First-principles data

[r2SCAN+rVV10] Hg9O2F14 (space group P-3): bulk modulus = 89 GPa